r2SCAN predicts that Cu substituting for Au in CaYAuAg (F-43m) (1 in 8) has a D(E) averaged from about 0.4 eV below to about 0.4 eV above E$_{F}$ of 0.641 states/eV per atom.
PBEsol gives the (11-20) surface of YNi4ZnSn2 (R-3m) (6.3 Å film) a surface energy per unit area of 1.46 J m⁻².
HSE06 predicts that Ge substituting for Al (site 4 of 5) in GaAl5P5As (P3m1) (1 in 20) (remark: doubtful) has a calculated widest DOS gap near the Fermi level E$_{F}$ of 1.104 eV, a total spin magnetic moment of the cell of 0.500 μ_B and a largest single-site spin moment (m$_{max}$) of 0.008 μ_B.
MACE-MPA-0 (machine-learned potential) predicts that LaAu$_{2}$In$_{2}$ (I4/mmm) has a second-order elastic constant C$_{44}$ of 22.35 GPa, a VRH Poisson's ratio of 0.395, a polycrystalline longitudinal sound velocity of 3.062 km/s, a transverse sound velocity v$_{t}$ of the polycrystalline aggregate of 1.274 km/s and a θ$_{D}$ from the mean sound velocity of 147.8 K.
HSE12s gives CsGeBiBr$_{6}$ (11$\bar{2}$0) (P312) (10.9 Å thick film) (remark: doubtful: it includes the strain energy of another functional's geometry) a surface energy per unit area of 0.10 J m⁻².
HSE06 gives LiAg$_{3}$Cl$_{4}$ (100) (I$\bar{4}$2m) (8.7 Å thick film) a mean nearest-neighbour distance of 2.371 Å, a distance between the top and bottom atomic planes of the slab of 8.956 Å and a shortest interatomic distance d$_{min}$ of 2.262 Å.
r²SCAN+SOC predicts that rocksalt scandium arsenide (001) (8.1 Å thick film) has a D(E) averaged from about 0.2 eV below to about 0.2 eV above E$_{F}$ of 0.089 states/eV per atom.
PBEsol+DMFT predicts that a (100) slab of erbium iron boride (ErFe2B2) (I4/mmm) (3.6 Å thick layer) has a largest screened d-shell local moment in the paramagnetic phase of 1.502 μ_B, a largest instantaneous d-shell moment m$_{inst}$ of 2.188 μ_B and a m*/m$_{band}$ of 3.346.
r2SCAN predicts that Al$_{Sn}$ (site 2 of 3) in La$_{2}$PdCu$_{3}$Sn$_{4}$ (C222) (1-in-12 replacement) has a substitutional energy of -0.08 eV.
HSE06 predicts that Pb$_{2}$CdSTe$_{2}$ (11$\bar{2}$0) (P$\bar{3}$m1) (4.3 Å thick film) has an electron affinity χ of 3.55 eV.
PBEsol predicts that ZnSnBi$_{2}$ (I$\bar{4}$2d) (remark: without LO-TO splitting) has a maximum zone-center phonon frequency (no LO-TO splitting) of 171 cm-1.
HSE06 gives Ti$_{6}$Ta$_{2}$Mo (11$\bar{2}$0) (P$\bar{3}$) (15.7 Å thick film) (remark: doubtful: it includes the strain energy of another functional's geometry) a surface energy per unit area of 2.38 J m⁻².
r2SCAN gives BaNiSn (110) (P2$_{1}$3) (9.7 Å thick film) a mean nearest-neighbour distance of 2.646 Å, a distance between the top and bottom atomic planes of the slab of 8.847 Å and a shortest interatomic distance d$_{min}$ of 2.436 Å.
optPBE-vdW predicts that V$_{S}^{0}$ (site 5 of 5) in Zn$_{7}$S$_{5}$SeTe (R3m) (periodic cell with 42 atoms) has a calculated widest DOS gap near the Fermi level E$_{F}$ of 0.298 eV and a calculated highest occupied to lowest unoccupied eigenvalue gap of 0.298 eV.
MACE-MPA-0 (machine-learned potential) predicts that Cs$_{2}$PbBrI$_{3}$ (010) (Immm) (9.3 Å thick film) has a surface energy per unit area of 0.10 J m⁻².
r2SCAN predicts that ordered KNa$_{0.5}$Li$_{1.5}$NiO$_{2}$ (C222) has a spin polarization P close to the Fermi level of -100 % and a largest single-site spin moment (m$_{max}$) of 0.774 μ_B.
PET-OMat-S (machine-learned potential) gives Pb$_{Al}$ in ordered Sc$_{0.2}$In$_{0.4}$Al$_{0.4}$N (Imm2) (1-in-10 replacement) a substitutional energy of 4.56 eV.
r2SCAN gives MgLaAg$_{2}$ (11$\bar{2}$0) (P6$_{3}$/mmc) (9.6 Å thick film) a D(E) averaged from about 0.2 eV below to about 0.2 eV above E$_{F}$ of 0.748 states/eV per atom.
PBEsol predicts that the (110) surface of BaPtPdAl2 (Cmme) (6.7 Å film) (remark: doubtful) has a D(E) averaged from about 0.2 eV below to about 0.2 eV above E$_{F}$ of 0.504 states/eV per atom.
r2SCAN predicts that the (010) surface of IrCo5 (Cm) (7.6 Å film) has a D(E) averaged from about 0.2 eV below to about 0.2 eV above E$_{F}$ of 0.778 states/eV per atom, a spin polarization P close to the Fermi level of -59.49 % and a largest single-site spin moment (m$_{max}$) of 2.120 μ_B.
HSEsol predicts that Hf$_{6}$C$_{5}$O (010) (C2/m) (14.6 Å thick film) has a calculated E$_{gap}$ of 0.00 eV.
r2SCAN predicts that Hf$_{2}$RuSi$_{2}$ (100) (P4/mbm) (15.6 Å thick film) has an electron work function of 4.15 eV.
LDA predicts that Mg$_{Ag}$ (next to 6 Ag and 6 Pd) in Pd$_{4}$Ag$_{5}$ (I4/mmm) (1-in-15 replacement) (remark: doubtful: it includes the strain energy of another functional's geometry) has a substitutional energy of -1.65 eV.
PBEsol gives Pt$_{Lu}$ in lutetium orthovanadate (C2/c) (1-in-4 replacement) a total spin magnetic moment of the cell of 1 μ_B and a largest single-site spin moment (m$_{max}$) of 0.416 μ_B.